PBEsol+SOC gives NiAuPd3Al (space group P-6m2) an electronic DOS in a window of about ±0.2 eV centered on the Fermi energy of 0.524 states/eV per atom.